hafnium germanate [P21212]; r2SCAN+rVV10 (remark: doubtful: it includes the strain energy of another functional's geometry); ΔH_f: -2.86 eV per atom
Sc3Pt2Ag3 [P-62m]; MACE-MPA-0 (machine-learned potential); ΔH_f: -0.72 eV per atom
Li3Zn5Ag6 [Amm2]; LDA (remark: doubtful: it includes the strain energy of another functional's geometry); ΔH_f: -0.13 eV per atom
NbTi2SiC4 [P3m1]; WC (remark: doubtful: it includes the strain energy of another functional's geometry); ΔH_f: -0.09 eV per atom
SrCaAuP [Cm]; r²SCAN; ΔH_f: -1.00 eV per atom
Ag2Sn [I4/mmm]; HSE06 (remark: doubtful: it includes the strain energy of another functional's geometry); ΔH_f: 0.03 eV per atom
ordered ZrSnS3.5Se0.5 [Pm], 2D slab, 1L; rVV10; ΔH_f: -0.92 eV per atom
ZrV3Ni8Ga4 [Pm-3m]; r²SCAN; ΔH_f: -0.37 eV per atom
Y6Sb5Se [C2/m]; PBEsol; ΔH_f: -1.33 eV per atom
BaPbO2 [Pmc21]; rev-vdW-DF2; ΔH_f: -2.06 eV per atom
KYSiSe3S [P21]; r²SCAN; ΔH_f: -1.49 eV per atom
Ni3Si4 [C2/m]; MACE-MPA-0 (machine-learned potential); ΔH_f: -0.39 eV per atom
Cu2HgSiSeSTe2 [Cm]; PBEsol; ΔH_f: -0.19 eV per atom
SrCa2Te3 [Immm]; HSE06; ΔH_f: -1.87 eV per atom
Zr6ZnBiSb [P-6]; OFR2 (remark: doubtful: it includes the strain energy of another functional's geometry); ΔH_f: -0.49 eV per atom
SrIrSi [P213]; PET-MAD-S 1.6 (machine-learned potential); ΔH_f: -0.87 eV per atom
ordered K0.25Na1.75O [Imm2]; r²SCAN; ΔH_f: -1.29 eV per atom
Ca4AuZn [P4/mmm]; HSE06 (remark: doubtful: it includes the strain energy of another functional's geometry); ΔH_f: -0.32 eV per atom
ZrTi5Pt4Ni2 [Pm]; MACE-MPA-0 (machine-learned potential); ΔH_f: -0.75 eV per atom
ZrTa4C5 [I4/mmm]; HSE06 (remark: doubtful: it includes the strain energy of another functional's geometry); ΔH_f: -0.80 eV per atom
Ba6Au3AsP2 [Immm]; PBEsol; ΔH_f: -0.91 eV per atom
Y3Sc5C2N2S4 [Cm]; r2SCAN+D3(BJ); ΔH_f: -1.93 eV per atom
Al2TeSe4 [I4/m]; PBEsol; ΔH_f: -0.60 eV per atom
B2NP [P-4m2]; r²SCAN; ΔH_f: -0.41 eV per atom